Calculated properties

zinc-blende boron phosphide in No. 216, -1.5% uniaxial strain along [111] by GFN1-xTB (tight binding) => strain energy 3.074 meV atom⁻¹, uniaxial normal stress (compression negative) -5.537 GPa
Al6CoIr5 in No. 65, +1% uniaxial strain along [100] by PET-OMat-S (machine-learned potential) => strain energy 1.173 meV atom⁻¹, uniaxial normal stress (compression negative) 2.808 GPa